DFT results

compound  case  functional  remark  removal energy (at the easiest site found, with any ligands taken from the surface) [eV]
initially bare cubic TaN(100), after replacing 5.2 N per nm² by 2 O each  removal of one surface atom as TaO2(g), 0.77 nm² cell  rev-vdW-DF2//r2SCAN+rVV10  not checked against measurements; a rebuilt layer, which a real surface needn't reach; an upper bound; r2SCAN+rVV10's magnetism here may be an artefact; the slab may be too thin; the starting surface has a lower form  9.06
(100) surface of Si0.5Ge0.5, reconstructed p(2×2) with buckled dimers and initially bare, after adsorbing 9.8 Br per square nanometre  removal of one surface atom as SiBr4(g), in-plane supercell area: 1.23 nm2  r2SCAN+rVV10  not checked against measurements; a rebuilt layer, which a real surface needn't reach; an upper bound; one random arrangement of the alloy  1.56
Al(100) slab, initially bare, with Br surface coverage of 12.6 atoms per square nanometre  removal of one surface atom as AlBr3(g), in-plane supercell area: 1.27 nm2  rev-vdW-DF2//r2SCAN+rVV10  not checked against measurements; a rebuilt layer, which a real surface needn't reach; an upper bound  0.70
Cl adsorbed on clean In0.5Ga0.5As(110), coverage 11.0 nm⁻²  removal of one surface atom as AsCl3(g), in-plane supercell area: 1.46 nm2  rev-vdW-DF2//r2SCAN+rVV10  not checked against measurements; a rebuilt layer, which a real surface needn't reach; an upper bound; the alloy is an ordered stand-in  1.97